[TASK] Fe7Ga (I4/mmm, #139): magnetic moment = 2.35 μB/atom
[PET-MAD-S 1.6 (machine-learned potential)] Cd2MgTe4Zn (P-42m, #111): single-crystal elastic constant C44 = 22.35 GPa, isotropic Poisson ratio (VRH) = 0.324, longitudinal sound speed in the polycrystalline material = 3.432 km s⁻¹, isotropic aggregate V_S = 1.752 km s⁻¹, Debye temperature from elastic constants = 182.2 K
[SevenNet-l3i5 (machine-learned potential)] BaO6PbSn2 (Pmm2, #25), biaxial ε_∥ = -3%, (010) plane: atomic volume = 13.9 Å^3/atom
[PET-OMAD-S (machine-learned potential)] AsGa8In4PSb10 (Cm, #8): incompressibility = 47 GPa